| formula | space group | system | method | result | experimental value |
|---|---|---|---|---|---|
| rhombohedral PtS$_2$ | No. 166 | - | r2SCAN+rVV10 | exfoliation energy per unit area 11.5 meV Å⁻²; E$_{exf}$ per atom 41 meV/atom; exfoliation energy relative to a lower-energy bulk stacking 21.4 meV Å⁻² | - |
| cubic SiO$_2$(100) surface | No. 217 | terminated by a half-occupied layer of O over O, from the bulk band edges | r²SCAN | CBM depth below vacuum 3.52 eV | SiO2 (amorphous): electron affinity = 0.9 eV (300 K, approximate) |
| monoclinic FeNbO$_4$ | No. 12 | single Fe ↔ Nb site swap, charge: 0 | r2SCAN+U | formation energy of a pair of neighbouring anti-site defects 1.22 eV | - |
| orthorhombic YMg$_4$Cu(110) surface | No. 65 | terminated by a half-occupied layer of Mg over Mg and Mg | r²SCAN | work function Φ 3.50 eV | - |